Crystal	Symmetry	Theory	Result
K₂GaTiCl₆ (potassium gallium titanium chloride)	P1̄, triclinic	r²SCAN+U+rVV10	m*_DOS (electrons) 7.8 m_0; N_c at 300 K 5.5e+20 per cm³; energy separation to the next conduction band of the same spin 0.00 eV; hole effective mass 14 m_0; effective hole mass for density of states calculations 10 m_0; VB effective density of states at 300 K 8.1e+20 per cm³
Rb₃Al₂H₉ (rubidium aluminum hydride)	P6₃/mmc, hexagonal	r²SCAN shifted to the HSE06 gap	lowest photon energy with direct absorption coefficient α_dir ≥ 1 μm⁻¹ 5.08 eV; theoretical E_onset − E_g 0.90 eV; lowest photon energy with direct absorption coefficient α_dir ≥ 10 μm⁻¹ 5.95 eV; direct-transition absorption coefficient α(589 nm) 0.00 per μm; theoretical maximum power conversion efficiency of a 0.5 μm thick solar cell from direct absorption 0.0 %